WC run on rhombohedral MoAl5 [#167] (remark: doubtful: it includes the strain energy of another functional's geometry) finished: total-energy difference E − E_P321 = 2.30 meV atom⁻¹